Simulation summary

Ag-Al compound Ag6Al (C2/m) | mBEEF | density of states within about 0.2 eV of the Fermi level 0.271 states/eV per atom
Sn5Ge2Si5 (P1), Pb_Sn center (site 1 of 5), 1-in-10 replacement | r2SCAN | substitution energy 0.51 eV
CsNaSb (cesium sodium antimonide) (I4/mmm), (100)-oriented surface, 10.9 Å thick film | WC (remark: doubtful: it includes the strain energy of another functional's geometry) | surface energy 0.29 J/m2
La2BiO2 (I4/mmm), B substituting for O, 25% B | TM | density of states within about 0.4 eV of the Fermi level 0.318 states/eV per atom
GaAl3N2P2 (Cm), (010)-oriented surface, 8.6 Å thick film | HSE06 | computed band gap 1.94 eV
Bi2Te3, neutral Bi vacancy (5-fold site) in a sheet, 30-atom cell, Bi-rich | PET-OMat-S (machine-learned potential) | formation energy 1.48 eV
BaCa2P2 (barium calcium phosphide) (P-3m1), (10-11)-oriented surface, 7.2 Å thick film | HSE06 | surface energy 0.47 J/m2
PtPd3Te8 (platinum palladium telluride) (P-3m1), In_Pd center (site 2 of 2), 1-in-9 replacement | r2SCAN+rVV10 | substitution energy 0.37 eV
Ti-Ta-Fe compound TiTa2Fe3 (P4/mmm), Vac_Ti^{0} center, 24-atom supercell, elemental reference states | PBEsol | formation energy 3.34 eV
NiCu3 (P4/mmm) | r2SCAN+rVV10 | volume 11.0 Å³/atom
Nb4SnC2S (P-6m2) | HISS | density of states within about 0.2 eV of the Fermi level 0.325 states/eV per atom
CuBC4N4 (P-43m), vanadium incorporated on the Cu sublattice, 1-in-4 replacement | r2SCAN | net spin moment of the cell 4 μB
Mg4ZnIn5 (P4/mmm), (101) surface, 12.6 Å film | LDA | work function 3.62 eV
In4Bi3Sb (I4mm) | LDA | computed band gap 0.00 eV
W-Pt compound WPt2, (010) thin film, slab thickness of about 8 Å | r2SCAN | density of states within about 0.2 eV of the Fermi level 0.852 states/eV per atom
Y3Si (yttrium silicide) (Pnma), (010)-oriented surface, 4.5 Å thick film | r2SCAN+SOC (remark: doubtful: it includes the strain energy of another functional's geometry) | surface energy 1.20 J/m2
ordered Sn0.25Si0.25Ge0.5 (Pm), Vac_Sn^{0} center (next to 3 Ge and 1 Sn), 32-atom supercell, elemental reference states | PET-MAD-S 1.6 (machine-learned potential) | formation energy 2.36 eV
AgInSe2 (R-3m), Sc substituting for Ag, 25% Sc | PBEsol | density of states within about 0.4 eV of the Fermi level 0.267 states/eV per atom
ordered Ta2.5Nb0.5Cd2 (Cmmm) | PBEsol | volume 18.7 Å³/atom
Ca2CdSb2 (calcium cadmium antimonide) (Pnma), (010)-oriented surface, 9.2 Å thick film | r2SCAN | electron affinity 3.19 eV
Hf5C3Si2 (C2/m) | PBEsol | density of states within about 0.4 eV of the Fermi level 0.282 states/eV per atom
CrSeI (P2_1/m), 2D form, 2 ML | rVV10 (remark: doubtful) | hole mass (harmonic mean over directions) 0.978 m_e
Ca2Ir2GaGe (P4mm) | LDA | density of states within about 0.4 eV of the Fermi level 0.446 states/eV per atom
Ag-In compound Ag2In5 (I4/mmm), Al_In center (site 2 of 3), 1-in-25 replacement | HSE06 | density of states within about 0.4 eV of the Fermi level 0.353 states/eV per atom
RuS (ruthenium sulfide), Vac_S^{0} center in a sheet, 36-atom simulation cell | HISS (remark: doubtful) | work function 5.23 eV
Ir2Co5 (R-3m), (11-20) surface, 6.5 Å film | optB88-vdW | work function 4.46 eV
Mg2MnGaN4 (Pmn21) | PBEsol | bulk modulus 150 GPa
Ti-Ir-Ni compound Ti2Ir9Ni (P4/mmm) | LDA | density of states within about 0.4 eV of the Fermi level 0.954 states/eV per atom
CaP (calcium phosphide) (P-62m) | PBEsol | computed widest gap near the Fermi level 0.270 eV | computed gap between filled and empty levels 0.270 eV
Hf6ZrNbN8 (hafnium zirconium niobium nitride) (C2) | PBEsol | formation energy -1.90 eV/atom
Pt6Ni5P (platinum nickel phosphide) (Immm) | PBEsol+DMFT | largest lasting moment of a d shell in the paramagnet 0.481 μB | largest instantaneous moment of a d shell 1.057 μB | mass enhancement of the quasiparticles 2.019
KNaSn2Cl6 (potassium sodium tin chloride) (R3), Vac_Cl^{0} center (site 2 of 2), 40-atom supercell, elemental reference states | PBEsol+D3(BJ) (remark: doubtful: it includes the strain energy of another functional's geometry) | formation energy 3.39 eV